When rhombohedral Ce2FeRu3 [R-3m, No. 166] is calculated with DFT (r2SCAN), the mass density is 10.11 g/cm3, the E_compound − E_competing phases is 58 meV atom⁻¹, the cohesive energy per atom is 5.53 eV atom⁻¹ and the N(EF) is 0.82 per eV per atom.

We ran DFT (PBEsol) on orthorhombic Ca4Cu [Cmcm, No. 63] and found that its mass density is 2.22 g/cm3, its E_compound − E_competing phases is 10 meV atom⁻¹ and its N(EF) is 0.75 per eV per atom.

We ran DFT (r2SCAN) on hexagonal BaNi2Cu3 [P6/mmm, No. 191] and found that its mass density is 7.91 g/cm3, its E_compound − E_competing phases is 96 meV atom⁻¹, its cohesive energy per atom is 3.76 eV atom⁻¹ and its N(EF) is 0.36 per eV per atom.

We ran DFT (r2SCAN) on orthorhombic Ti3Pd4Zn4 [Immm, No. 71] and found that its mass density is 8.49 g/cm3, its E_compound − E_competing phases is 38 meV atom⁻¹, its cohesive energy per atom is 3.81 eV atom⁻¹ and its N(EF) is 0.23 per eV per atom.

We ran DFT (r2SCAN) on TlNbS2 [P-6m2] and found that its mass density is 7.23 g/cm3, its E_compound − E_competing phases is 8 meV atom⁻¹, its cohesive energy per atom is 4.64 eV atom⁻¹ and its N(EF) is 0.45 per eV per atom.

We ran r2SCAN+U on σ-Ni2P2O7 and found that its mass density is 4.23 g/cm3 and its E_compound − E_competing phases is -12 meV atom⁻¹. As measured, Ni2P2O7 (β, C2/m) has a density of 4.1698 g/cm³ (single crystal, 853 K, X-ray density, high-temperature Weissenberg X-ray).

We ran DFT (r2SCAN) on tetragonal Al2TeO6 [P42/mnm, No. 136] and found that its mass density is 5.32 g/cm3, its E_compound − E_competing phases is -128 meV atom⁻¹ and its cohesive energy per atom is 5.32 eV atom⁻¹.

We ran DFT (r2SCAN) on tetragonal LaMg8Al4 [I4/mmm, No. 139] and found that its mass density is 2.62 g/cm3, its E_compound − E_competing phases is 28 meV atom⁻¹, its cohesive energy per atom is 2.58 eV atom⁻¹ and its N(EF) is 0.38 per eV per atom.

We ran DFT (r2SCAN) on Li3NbS4 [P-43m] and found that its mass density is 1.80 g/cm3, its E_compound − E_competing phases is 50 meV atom⁻¹ and its cohesive energy per atom is 4.18 eV atom⁻¹. As measured, Li3NbS4 (rock salt) has a density of 2.92 g/cm³ (powder, mechanochemically prepared, may contain amorphous phase, gas pycnometry).

We ran DFT (r2SCAN) on orthorhombic Pt3GaB [Cmcm, No. 63] and found that its mass density is 15.93 g/cm3, its E_compound − E_competing phases is 74 meV atom⁻¹, its cohesive energy per atom is 5.59 eV atom⁻¹ and its N(EF) is 0.14 per eV per atom.

We ran r2SCAN+U on cubic Mg3VO4 [Pm-3m, No. 221] and found that its mass density is 4.08 g/cm3 and its E_compound − E_competing phases is 18 meV atom⁻¹.

We ran DFT (r2SCAN) on ScTiGe4 [Amm2] and found that its mass density is 6.17 g/cm3, its E_compound − E_competing phases is 36 meV atom⁻¹, its cohesive energy per atom is 4.53 eV atom⁻¹ and its N(EF) is 0.30 per eV per atom.